We ran DFT-HSE06 on an added N atom (bonded to 1 Ga at 1.90 Å and 3 Zn at 1.92 to 2.04 Å; 1.5 Å into the amorphous InGaZn4O7 from the interface) at an O vacancy with 2 N in place of 2 O beside it (charge 0; 1.1 Å into the amorphous InGaZn4O7 from the interface) in a stack of a-HfO<sub>2</sub> on a-InGaZn<sub>4</sub>O<sub>7</sub> (remark: one small model of the interface; includes a wider rearrangement of the stack) and found that its ground-state IAO charge of N is -1.52 e.